First-principles data

Ti2Nb4O (space group C2/m), spin-orbit: if heavy / isotropic Eliashberg theory in r2SCAN / isotropic Eliashberg T<sub>c</sub>: 10.5 K
SnHgAg<sub>2</sub>Te<sub>4</sub> (213) (space group I-4) / r2SCAN+rVV10 / surface energy per unit area: 0.4 J/m²
LiAlGe2Si5As2 (space group C2/m) / HSE06 hybrid DFT / calculated minimum direct band gap: 1.11 eV
Cd<sub>2</sub>Au<sub>2</sub>Cs (space group I4/mmm) / r2SCAN, from the optical spectrum / plasma frequency of the Drude term: 4.72 eV
InAl3As4 (space group I-42m), (102) surface / r2SCAN+rVV10 / surface energy per unit area: 0.9 J/m²
B2 CuSc (space group Pm-3m) / r2SCAN meta-GGA / heat of formation: -0.3 eV atom⁻¹
NF<sub>3</sub> (nitrogen trifluoride) (space group I-43m), (211) surface plane / r2SCAN+rVV10 / surface energy per unit area: 0.1 J/m²
ZnNiGe (space group F-43m), spin-orbit: if heavy / r2SCAN with the coupling to phonons / linear specific heat coefficient γ<sub>el</sub> (r2SCAN, incl. any SOC correction): 4.24 mJ/(mol K²)
CuLiSi (space group Pnma) / r2SCAN meta-GGA / lowest plasma energy E<sub>p</sub> over electric-field directions: 3.96 eV / ω<sub>p</sub>,mid/ω<sub>p</sub>,max (principal values): 0.87 / α<sub>sol</sub> (flat surface): 31 % / visible light transmittance of a film 10 nm thick: 25 % / plasmonic quality factor −ε<sub>1</sub>/ε<sub>2</sub> at 532 nm: 0.89 / R(532 nm): 70 %
Hf<sub>2</sub>CN<sub>2</sub>F<sub>6</sub> (space group Cmmm) / r2SCANh, of the electrons alone, at long wavelengths / birefringence Δn: 0.404 / refractive index: 1.568
Nb<sub>2</sub>Ti (010) (space group Fmmm) / r2SCAN+rVV10 / surface energy per unit area: 2.4 J/m²
SnGa<sub>2</sub>GeO<sub>7</sub> (space group P-1) / MPB, on r2SCAN with the gap of HSE06 / shortest anomalous-dispersion wavelength λ<sub>min</sub> of a waveguide: 571 nm